First-principles data

Calculations on TaNbVN3 (space group P-6, No. 174) (ε_biax = -3% in the (0001) plane) with PBE yield a unit-cell parameter a of 4.979 Å, a cell length c of 2.886 Å, a mass per unit volume of 9.830 g/cm³, an average nearest-neighbor distance ⟨dNN⟩ of 2.028 Å, a shortest center-to-vertex distance in the V coordination polyhedron of 2.073 Å and a first-shell V bond distance (max.) of 2.073 Å.